First-principles data

Task: estimate the r²SCAN+U+rVV10 result for BeInVF6 (space group P1).
Answer: in-plane electron mass 30 m0, electron DOS effective mass 16 m0, N_c at 300 K 1.6e+21 cm⁻³, energy difference from the first conduction band to the next with the same spin 1.63 eV, spin splitting between the conduction band edges 1.27 eV and hole effective mass m_p* 6.8 m0

Task: estimate the r²SCAN + SOC result for SnBa₄As₄ (space group P4₂/nmc).
Answer: VB spin splitting 0.00 meV, k-linear spin-splitting coefficient of the valence band 0.00 eV Å, conduction-band spin splitting 0.00 meV and spin-splitting parameter α of the conduction band 0.00 eV Å

Task: estimate the r²SCAN+rVV10 result for AgMnTe2 (space group P21/m).
Answer: N_4d(E_F) of Ag in states/(eV·Ag atom) 0.075, N_3d(E_F) of Mn in states/(eV·Mn atom) 0.22, N_5s(E_F) of Te in states/(eV·Te atom) 0.008 and N_5p(E_F) of Te in states/(eV·Te atom) 0.59

Task: estimate the r²SCAN shifted to the HSE06 gap result for ZnNa₂Cl₂F₂ (space group C2/m).
Answer: threshold energy for direct absorption of 1 per micrometer 6.54 eV, calculated offset of the absorption onset above the band gap 0.60 eV, threshold energy for direct absorption of 10 per micrometer 6.93 eV, α at 589 nm (direct transitions only) 0.00 per μm and limiting efficiency of a 0.5-micrometre-thick solar cell based on the direct absorption spectrum 0.0 %